Calculated properties

Formula	Symmetry	System	Theory	Average outward displacement of the defect's nearest neighbors [Å]	Largest displacement of a host atom [Å]
intermetallic Ta6InPb	Pm-3, no. 200	neutral missing Pb atom, supercell size: 32 atoms	PBE	-0.146	0.160
ScAg2Al	Fm-3m	neutral Sc vacancy, 32-atom cell	PBEsol	-0.383	0.846
Y3Au4	R-3	neutral Y vacancy, 28-atom cell	r2SCAN	-0.128	1.369
magnesium gallium aluminum oxide (Mg2Ga3AlO8)	Cm, no. 8	neutral missing O atom (site 6 of 6), supercell size: 28 atoms	PBE	-0.039	0.343
SiGe	Cmc21	neutral Ge-on-Si antisite, under +2.4% of biaxial strain in the (10-10) plane, 32-atom cell	PBEsol	0.041	0.043
ordered Ni2Ge0.5Si0.5	Pmn2_1, no. 31	neutral antisite Ge on the Si sublattice, supercell size: 24 atoms	PBEsol	0.034	0.062
cadmium gallium tantalum phosphide (Cd2GaTaP4)	Pmm2, no. 25	neutral missing Cd atom, supercell size: 32 atoms	PBEsol	-0.310	1.191
tetragonal SnO	-	neutral missing Sn atom, supercell size: 32 atoms	r2SCAN+rVV10	0.201	0.201